DFT (PBEsol) gives TiIrSi2 (P21/m, No. 11) (uniaxial strain ε = +2.25% along [001]) a density of states within about 0.2 eV of the Fermi level of 0.589 states/eV per atom, an energy relative to the unstrained cell of 3.011 meV/atom and a uniaxial stress, positive in tension of 2.775 GPa.

vdW-DF-C09 predicts that FeNi2O3 (P-3m1, No. 164) (remark: not the ground state) has a density of states within about 0.2 eV of the Fermi level of 1.033 states/eV per atom, a spin polarisation near the Fermi level of -36.82 % and a largest spin moment on one atom of 3.518 μB.